Calculated properties

crystal; space group; case; method; remark; result
β-ZrF₄(100) bearing one additional ZrF₄ unit; -; reaction Zr* + 4 F* + DME(g) → ZrF4(DME)(g) (DME = 1,2-dimethoxyethane) at the added Zr atom (originally bonded to 6 F), in-plane supercell area: 1.54 nm2; r2SCAN+rVV10; not checked against measurements; overall reaction energy per atom removed 0.60 eV
hydroxyl-terminated monoclinic HfO₂(1̄11) with 2.3 terminal and 2.3 bridged OH per nm²; -; "band of the bend of OH bonded to two Hf (the 3rd highest in wavenumber of 3 such; one mode per cell) at the reacting site after the step O-H* + Si2Cl6 → O-Si(SiCl3)Cl2* + HCl (SiCl3 = trichlorosilyl), slab model with a cell area of 1.3 nm²"; rev-vdW-DF2; "not checked against measurements; the product may have lower forms; less sure, as it couples to atoms that were held"; infrared intensity per cell for polarization perpendicular to the surface 2.5 km/mol
Mo((CH3)3CN)2(N(CH3)2) adsorbed on Si-terminated Mo5Si3(110); -; -; rev-vdW-DF2; -; "shortest Mo–Si bond length between adsorbate and surface 2.44 angstrom; shortest adsorbate-surface Mo-Mo bond length 3.03 angstrom; shortest N–Mo bond length between adsorbate and surface 2.10 angstrom; shortest N–Si bond length between adsorbate and surface 1.88 angstrom; longest C–C bond in the adsorbed species 1.54 angstrom; max. Mo-N bond length (adsorbate) 2.35 angstrom"
Hf(HBr)(NH₂)Br₂ on the mixed hafnium/nitrogen-terminated HfN (100) surface; -; -; rev-vdW-DF2; "a structure isn't fully relaxed; a bond is so stretched that an adsorbate may be little more than its pieces; some starts fell apart, so it may be short-lived"; "q_ads (Bader) -0.84 e; adsorbate-induced work function change, one adsorbate per 1.03 nm² 0.98 eV; largest harmonic frequency of the adsorbed species 3424 1/cm"
luzonite Ga₀.₇₅Al₀.₂₅As; -; interstitial Mn atom, ordered alloy; HSE06 hybrid DFT; "a lower state may be missing; a further charge may be stable; this method missed its lab check"; "highest stable charge q 2 e; lowest thermodynamically stable charge state 0.00 e"
V_O + F near the Al₂O₃/In₀.₅Ga₀.₅As(110) interface; -; in a-Al₂O₃, 0.3 Å from In₀.₅Ga₀.₅As/Al₂O₃ interface 1 at the top In₀.₅Ga₀.₅As(110) surface; HISS; "one site in one model; one charge is only metastable; the glass itself may hold the carrier; the same calculation in HSE06 missed its lab check"; "thermodynamic charge-state transition energy (+1/0) from the valence band top of In₀.₅Ga₀.₅As 1.21 eV; thermodynamic charge-state transition energy (+1/-1) from the valence band top of In₀.₅Ga₀.₅As 1.17 eV; thermodynamic charge-state transition energy (0/-1) from the valence band top of In₀.₅Ga₀.₅As 1.13 eV"
amorphous In-Ga-Zn-O (In:Ga:Zn = 2:1:3); -; "O atom (bonded to 2 In and 2 Zn; 2.77 Å from the defect) at an O vacancy (charge +2; the missing O was bonded to 2 In and 1 Zn; nearest metals Zn at 2.1 Å, In at 2.4 Å, In at 2.8 Å, Zn at 3.1 Å and Zn at 3.1 Å)"; LAK on r2SCAN geometries; "such values missed their lab check; a learned potential made the glass; includes a lasting rearrangement of the glass"; ¹⁷O QCC (C_Q) -1.98 MHz
complex of added H and an O dangling bond (two Hf nearest neighbors) in the vicinity of the a-HfO₂/single-layer MoS₂ interface; -; 1.2 Å into the a-HfO₂ from interface 2; HISS; "one site in one model; shallow levels aren't counted; a lower structure may be missing"; equilibrium defect charge for any Fermi-level position within the band gap of monolayer MoS₂ 0.00 e
carbon (C); Fd3̄m; substitutional W, charge -1, spin 1/2, about D2d symmetry, nucleus: C with 4 C at 1.54 to 1.56 Å, 2.96 Å from the atom with the most spin, mean of 4 alike; PBEsol on HSE06 geometries; -; "isotropic ¹³C hyperfine coupling constant 3.37 MHz; b(¹³C) (where A∥ = a + 2b) 0.69 MHz; spin-up minus spin-down electron count in the atom's Voronoi cell 0.006 electrons"
Ta(NtBu)(NEt2)3 adsorbed on bare AlN(10-10); -; not dissociated, surface concentration 0.59E14 cm-2; ωB97M-V//r2SCAN+rVV10; "not checked against measurements; partly dissociated, with a bond stretched by over 18%"; adsorption energy (negative if bound) -5.02 eV
indium gallium oxide (amorphous, 1 In per 1 Ga); -; "Ga atom (bonded to 4 O; 3.03 Å from the defect) at an O vacancy (charge +2; the missing O was bonded to 1 In and 3 Ga; nearest metals Ga at 2.2 Å, Ga at 2.3 Å, Ga at 2.3 Å, In at 2.7 Å and Ga at 3.0 Å)"; HSE06 on r2SCAN geometries; "such values missed their lab check; a learned potential made the glass"; nuclear quadrupole coupling constant C_Q of ⁷¹Ga -13.6 MHz
gallium zinc oxide (amorphous, 2 Ga per 1 Zn); -; "O atom (bonded to 3 Ga; 3.24 Å from the defect) at an O vacancy holding one H (charge -1; as H on metal; the missing O was bonded to 2 Ga and 2 Zn; nearest metals Ga at 1.6 Å, Ga at 2.1 Å, Zn at 2.4 Å, Zn at 3.3 Å and Zn at 3.4 Å)"; LAK on r2SCAN geometries; "such values missed their lab check; a learned potential made the glass; metals trap two of the electrons; includes a lasting rearrangement of the glass"; ¹⁷O QCC (C_Q) 5.98 MHz
amorphous Ga-Zn oxide (Ga:Zn = 5:1); -; O atom (bonded to 3 Ga at 1.86 to 1.90 Å), defect-free, quenched sample 6; LAK on r2SCAN geometries; "such values missed their lab check; a learned potential made the glass"; ¹⁷O QCC (C_Q) 5.31 MHz
amorphous In-Ga-Zn-O (In:Ga:Zn = 1:4:1); -; "O atom (of a hydroxyl; neighbours Zn at 1.91 Å (which has 4 O), In at 2.18 Å (6 O); H at 0.973 Å; 0.97 Å from the defect) at interstitial H (charge +1; as a hydroxyl; nearest metals Zn at 2.4 Å, Ga at 2.6 Å, In at 2.7 Å, Ga at 2.9 Å and Ga at 3.3 Å)"; r2SCAN meta-GGA; "such values missed their lab check; a learned potential made the glass"; "¹⁷O QCC (C_Q) -6.19 MHz; EFG asymmetry parameter η 0.74"
the reaction Co(Me-amd)2(g) → Co(s) + 2 CH3CN(g) + C2H4(g) + 2 HCN(g) + 3 H2(g); -; Me-amd: N,N'-dimethylacetamidinate; r2SCAN+rVV10//rev-vdW-DF2; this method missed its lab check, putting depositions too far uphill; ΔG_rxn (200 °C, each gas at 1 bar) -0.04 eV
amorphous InGaZnO4 (cooled at 270 K/ps); -; "Ga atom (bonded to 4 O; 3.90 Å from the defect) at an O vacancy (charge +2; the missing O was bonded to 1 In and 2 Ga; nearest metals Ga at 2.0 Å, In at 2.1 Å, In at 2.8 Å, Ga at 3.0 Å and Ga at 3.1 Å)"; LAK on r2SCAN geometries; "such values missed their lab check; a learned potential made the glass"; nuclear quadrupole coupling constant C_Q of ⁷¹Ga 9.2 MHz
amorphous In-Ga-Zn-O (In:Ga:Zn = 2:3:1); -; "In atom (with a share of the trapped electrons; neighbours O at 2.12, 2.14, 2.16 and 2.42 Å; nearest metal Ga at 2.80 Å; 2.63 Å from the defect) at interstitial H (charge -1; as a hydroxyl; nearest metals Zn at 2.4 Å, Zn at 2.5 Å, In at 2.6 Å, Ga at 2.9 Å and Ga at 3.3 Å)"; LAK on r2SCAN geometries; "such values missed their lab check, which had only other elements; a learned potential made the glass; metals trap two of the electrons, and in HSE06 such forms are almost never as stable as charge +1; includes a lasting rearrangement of the glass"; "¹¹⁵In C_Q -163 MHz; EFG asymmetry parameter η 0.23"
F-adsorbed GaAs(110) (θ = 13.3 F/nm², initially adsorbate-free surface); -; in-plane supercell area: 1.35 nm2; r2SCAN+rVV10; "a rebuilt layer, which a real surface needn't reach; this method missed its lab check on level shifts"; "valence-band maximum (VBM) of the upper half-slab on the absolute vacuum scale -7.09 eV; local LUMO energy in the slab's upper half (vacuum level as zero) -5.83 eV"
(101)-oriented alpha-cristobalite SiO₂ with 4.9 Q3 Si-OH surface sites per nm²; -; band of the O-H stretch of hydrogen-bonded OH bonded to Si (one mode per cell) at the reacting site before the step O-HfCl3* + HCOOH → O-HfCl2(O2CH)* + HCl (earlier: HfCl4 binds at O-H and loses Cl as HCl), slab model with a cell area of 1.6 nm²; rev-vdW-DF2; such values missed their lab check in r2SCAN+rVV10; harmonic vibrational frequency 3487 1/cm
substitutional Al on a Mo site at the tetragonal MoSi₂(110)/bilayer-graphene coincidence interface; -; most favourable site, one solute atom every 0.71 nm², surface cells coinciding 4:13, rotation angle 13.9°, graphene strained 2.1%/1.8%; r2SCAN+rVV10; an idealized interface, with no sites tried inside the graphene; "shortest Al-Si distance from the solute 2.59 angstrom; shortest Al-Mo distance from the solute 3.11 angstrom; net atomic charge of the Al solute (Bader) 1.59 e; site volume of the Al solute from Voronoi tessellation 17.1 Å3"
β-gallia; C2/m; complex of C replacing O and S replacing O, charge +1, spin 1/2, on the O site with 3 Ga at a mean 1.91 Å and the O site with 3 Ga at a mean 1.91 Å, about C1 symmetry, nucleus: Ga with 3 O at 1.82 to 1.88 Å and 1 C at 1.94 Å, 1.94 Å from the atom with the most spin; HSE06 hybrid DFT; "this charge is never the stable one; the isotropic part lacks core polarization"; "A_iso(⁶⁹Ga) -46.8 MHz; axial hyperfine coupling constant b of ⁶⁹Ga (with A∥ = a + 2b) 7.08 MHz"
amorphous Al2SiO5; -; reaction Al-O + H2 → Al-H + H-O of one molecule with one Al-O bond, lowest found in a search over such bonds; PBE0-D3(BJ) on r2SCAN+rVV10 geometries; "the same calculation in r2SCAN+rVV10 missed its lab check on reaction energies; a learned potential made the glass; the search is unsure in glasses with a metal; the attacked bond doesn't fully break"; net reaction energy E_rxn (reference: molecule in vacuum and empty glass matrix, negative values favorable) 0.16 eV
gaseous Nb(O)Et3; -; name: triethyloxoniobium; ωB97X-D3(BJ); -; "Hirshfeld charge on Nb 0.83 e; Hirshfeld charge on O -0.41 e; Hirshfeld partial charge of each Et group -0.15 e"
anatase titania; -; complex of Mg replacing Ti and Y replacing Ti, most stable geometry for each charge state; HSE06 hybrid DFT; "the pair may not be bound; not checked against measurements"; "min eig(Pij), elastic dipole tensor, q = -3, EF − E_VBM = 0 (positive for expansion) 20.1 eV; middle eigenvalue of the elastic dipole tensor, charge state -3, EF at the valence band maximum (positive for lattice expansion) 32.8 eV; P_max(q = -3, EF = E_VBM), largest eigenvalue of the elastic dipole tensor (positive = expansion) 34.5 eV"
diamond cubic Si; Fd-3m; Pt on Si's site next to interstitial F, net spin 1 μB at charge 0 and 0 μB at charge -1, in a metastable form at charge -1; HISS; this method missed its lab check; "transition level ε(0/1−) measured from the VBM 1.18 eV; transition level ε(0/1−) measured down from the CBM 0.24 eV"
short-circuited Ru(0001)/HfO₂(111)/Ru(0001) capacitor with a polar Pca2_1 film; -; 6 cation planes thick, hcp Ru strained to fit the film, abrupt single-domain model, polarization counted from cubic fluorite, with 1 O added for each outermost cation at its top interface; RPBE on r2SCAN+rVV10 geometries; "not checked against measurements; such voltages were far off in lab checks, mostly with the wrong sign"; top-minus-bottom electron barrier asymmetry at D = 0, expressed as a voltage 0.66 V
Ca/Ta co-substituted Pca2₁ Hf₀.₅Zr₀.₅O₂ (Ca on 3.12% of cation sites, Ta on 6.25% of cation sites); -; no applied stress, one SQS realization with cell contents Zr₁₅Hf₁₄Ta₂CaO₆₄; r2SCAN+rVV10; not checked against measurements; ⟨ε∞⟩ 4.92
Cl⁻ formation from gaseous TiCl₄(AsH₃) by electron-induced ion-pair dissociation, leaving TiCl₃(AsH₃)⁺; -; -; CCSD(T)//ωB97X-D3(BJ); "not checked against measurements; some of this molecule's thresholds have a large triples correction"; thermodynamic energy threshold E_thr at 0 K 7.24 eV
bromellite (beryllia); -; B replacing Be, μ_tot(q = 0) = 1 μB, μ_tot(q = -1) = 0 μB; HSE06 hybrid DFT; one charge is never the lowest (negative U); "configuration coordinate displacement ΔQ for the 0/-1 transition 1.56 amu^½ Å; largest atomic displacement between the 0 and -1 charge states 0.26 angstrom"
wurtzite gallium(III) nitride; P6₃mc; complex of Zn replacing Ga and a missing Ga atom, M_tot = 2 μ_B at q = -2, M_tot = 1 μ_B at q = -3, metastable state at q = -3; DD-r2SCAN; "the pair isn't bound at some charges; such values missed their lab check"; "Eem^vert (e⁻ capture, initial q = -2) 0.50 eV; vertical defect-to-conduction-band transition energy, initial charge -3 1.78 eV; vertical emission energy for recombination of a valence band hole with the defect in charge state -3 1.91 eV; vertical photoionization energy for hole emission from charge state -2 3.19 eV"
bixbyite In2O3; Ia-3; C on O's site next to Ga on In's site, charge +4, C1 symmetry, further mode above the host's phonon bands: the 5th highest of 5 calculated, largest on an O with 1 Ga and 3 In as neighbours; r2SCAN meta-GGA; the defect has a further local mode, which wasn't calculated; harmonic frequency 644 1/cm
near-interface Ga dangling bond with three N back-bonds at SiO₂ on both polar faces of GaN; -; 0.7 Å into the GaN from interface 1, the Ga face, (0001), of GaN against SiO2, total charge 0, reaction: among the atoms of Ga-H + HF, a step that breaks Ga-H and F-H and forms Ga-F, Ga-H and H-H; r2SCAN+rVV10; "one path at one site in one model; a more direct path may be much lower; an end point may not be fully relaxed; the path dips below its start; not checked against measurements"; energy barrier from the initial state to the transition state 0.18 eV